According to DFT (PBE), PdIn (Pm-3m) has a V/N of 18.1 A^3/atom.
According to DFT-LDA, calcium titanium manganese oxide (Ca2TiMnO6) (P4/mmm) (remark: not the ground state) has a net spin moment of 0.30 μ_B/atom.
In experiments on unstrained CaZrO3 (orthorhombic perovskite, Pnma), the refractive index is 2.06 (at 589 nm, greatest principal value). At the DFT (PBEsol) level, calcium zirconate (CaZrO3) (P4mm) (cell parameters taken from PbZrO3) shows a lowest zone-centre optic mode frequency (negative when imaginary) of 49.10 cm^-1, an average high-frequency dielectric constant of 4.354, a mean long-wavelength refractive index of 2.087 and a birefringence (n_e − n_o) of -0.034.
At the optB88-vdW level, tantalum arsenide (TaAs) (P-6m2) shows a V/N of 17.8 A^3/atom.
At the DFT-LDA level, As2 Ge2 S1 Te4 (R3m) (-1% biaxial strain parallel to (0001)) shows an elastic strain energy of 1.767 meV per atom and an average in-plane stress (tensile positive) of -1.137 GPa.
At the DFT-LDA level, MnFeNi6 (P4/mmm) (+0.8% biaxial strain in the (001) plane) shows a lattice parameter a of 3.481 Å, a c of 13.70 Å, a calculated density of 9.264 g cm⁻³, an avg. NN distance r_NN of 2.433 Å, a shortest bond length from Fe to its first coordination sphere of 2.424 Å and a largest Fe–ligand distance in the first coordination shell of 2.461 Å.
According to DFT (r2SCAN), lead tin selenide (Pb2SnSe3) (P-3m1) (external pressure of 1 GPa) has a V/N of 28.2 A^3/atom.
According to DFT (PBE), titanium niobium molybdenum sulfide (Ti2NbMoS8) (C2/m) (+1% biaxial strain parallel to (100)) has a density of states within about 0.4 eV of the Fermi energy of 0.473 states/eV per atom.